Computed values

When K incorporated on the Si sublattice in 3C-SiC (No. 216) (q = +1, 2 unpaired spins, without phonon-carrier scattering) is calculated with HSE06 (partly with r2SCAN force constants) + T-matrix and Boltzmann transport (remark: the same calculation in r2SCAN missed its lab check on dopants that give free carriers; the defect's scattering is probably a little low; leaves out scattering by the defect's spin or reorientation; may not be converged in the phonon mesh), the lattice thermal conductivity at 300 K for a defect concentration of 1 × 10¹⁷ cm⁻³ is 537 W/m-K, the lattice component of the thermal conductivity at 300 K with 1 × 10¹⁸ defects per cm³ is 507 W/m-K, the κ_ph (T = 300 K, n_def = 1 × 10¹⁹ cm⁻³) is 399 W/m-K and the lattice thermal conductivity at 300 K for a defect concentration of 1 × 10²⁰ cm⁻³ is 210 W/m-K.
We ran HSE06 (partly with r2SCAN force constants) + T-matrix and Boltzmann transport on a Se substitutional in diamond cubic Si (defects of charge +2 at 1 × 10²⁰ cm⁻³, no scattering by free electrons or holes) (remark: the same calculation in r2SCAN missed its lab check on dopants that give free carriers; from a small supercell, whose images affect the defect strongly) and found that its lattice thermal conductivity at 300 K with defect scattering from the mass difference only is 104 W/m-K and its phonon thermal conductivity at 300 K with defect-induced force-constant changes but no mass difference is 140 W/m-K.
When Mo incorporated on the Al sublattice in sapphire (Al₂O₃) (charge state 0, 3 unpaired spins, defect concentration 1e20 cm⁻³, isotropic average) is calculated with HSE06 (partly with r2SCAN force constants) + T-matrix and Boltzmann transport (remark: the same calculation in r2SCAN missed its lab check; leaves out scattering by the defect's spin or reorientation), the 300 K lattice thermal conductivity with phonon MFPs boundary-limited to 20 nm is 11.0 W/m-K, the 300 K lattice thermal conductivity with phonon MFPs boundary-limited to 100 nm is 17.0 W/m-K and the 300 K lattice thermal conductivity with phonon MFPs boundary-limited to 1000 nm is 24.5 W/m-K.
When Na incorporated on the Ga sublattice in alpha-Ga₂O₃ (No. 167) (charge state -2, free-carrier scattering neglected, defect concentration 1 × 10²⁰ cm⁻³, directionally averaged) is calculated with HSE06 (partly with r2SCAN force constants) + T-matrix and Boltzmann transport (remark: the same calculation in r2SCAN missed its lab check on dopants that give free carriers; the defect's scattering is probably a little low), the 300 K lattice thermal conductivity with phonon MFPs boundary-limited to 20 nm is 5.32 W/m-K, the 300 K lattice thermal conductivity with phonon MFPs boundary-limited to 100 nm is 8.01 W/m-K and the 300 K lattice thermal conductivity with phonon MFPs boundary-limited to 1000 nm is 11.6 W/m-K.
When vanadium incorporated on the Ga sublattice in rhombohedral GaInZnO₄ (No. 160) (orientationally averaged, ordered configuration, 1×10²⁰ cm⁻³ defects in the +2 charge state, without scattering by free carriers) is calculated with PBEsol (partly with r2SCAN force constants) + T-matrix and Boltzmann transport (remark: the same calculation in r2SCAN missed its lab check on dopants that give free carriers; the defect's scattering is probably a little low; the real, disordered material conducts heat much less well), the 300 K lattice thermal conductivity with phonon MFPs boundary-limited to 20 nm is 4.94 W/m-K, the 300 K lattice thermal conductivity with phonon MFPs boundary-limited to 100 nm is 8.73 W/m-K and the 300 K lattice thermal conductivity with phonon MFPs boundary-limited to 1000 nm is 14.9 W/m-K.
We ran HSE06 (partly with r2SCAN force constants) + T-matrix and Boltzmann transport on H incorporated on the N sublattice in 2H-AlN (defects of charge +2 at 1 × 10²⁰ cm⁻³, no scattering by free electrons or holes) (remark: the same calculation in r2SCAN missed its lab check on dopants that give free carriers; the defect's scattering is probably a little low) and found that its κ_lat perpendicular to c at 300 K is 167 W/m-K and its κ_L ∥ c at 300 K is 153 W/m-K.
We ran r2SCAN + T-matrix and Boltzmann transport on a N substitutional in cubic diamond (C) (defects of charge +1 at 1 × 10²⁰ cm⁻³, no scattering by free electrons or holes) (remark: this method missed its lab check on dopants that give free carriers) and found that its lattice thermal conductivity at 300 K with defect scattering from the mass difference only is 2230 W/m-K and its phonon thermal conductivity at 300 K with defect-induced force-constant changes but no mass difference is 1920 W/m-K.